DFT results

We ran optB86b-vdW on the (110) face of Mo1 Nb2 Zn1 [P4/mmm] (11.5 Å thick film) (remark: doubtful: it includes the strain energy of another functional's geometry) and found that its surface energy per unit area is 2.43 J/m².
We ran r²SCAN+rVV10 on the (100) face of Ge1 Sc1 Se1 [P4/nmm] (7.3 Å thick film) and found that its surface energy per unit area is 0.98 J/m².